Simulation summary

- ScInZnSe3(110) surface [Cmcm, orthorhombic], thickness t = 11.2 Å: HSE06 ionization energy 5.60 eV
- Cs5H4Br(110) surface [C2/m, monoclinic], thickness t = 13.0 Å: HSE06 ionization energy 3.57 eV
- K2RuCl4Br2 [I4/mmm], (101) surface, 11.4 Å film: r2SCAN ionization energy 5.84 eV
- Sn3Se4 [C2/m], (001) surface, 6.2 Å film: r2SCAN ionization energy 5.08 eV
- Cd2ZnSeTe2(100) surface [I-4m2, tetragonal], thickness t = 8.8 Å: PBEsol ionization energy 5.28 eV
- CsAgTeS3(001) surface [P21/c, monoclinic], thickness t = 4.1 Å: HSE06 ionization energy 4.90 eV
- In4PAsSb2 [P3m1], (11-20) surface, 11.0 Å film: PBEsol ionization energy 4.78 eV
- ScInS3, isolated sheet: HSE12s ionization energy 7.21 eV
- NaHgSe(010) surface [C2/m, monoclinic], thickness t = 10.7 Å: HSE12 ionization energy 5.44 eV
- yttrium disulfide(001) surface [P21/c, monoclinic], thickness t = 7.7 Å: HSE06 ionization energy 6.90 eV
- CaSn2Te3(10-10) surface [P-3m1, trigonal], thickness t = 3.9 Å: PBEsol ionization energy 4.71 eV
- CaFAt [P4/nmm, tetragonal], isolated sheet, 3L: r2SCAN+D4 ionization energy 6.02 eV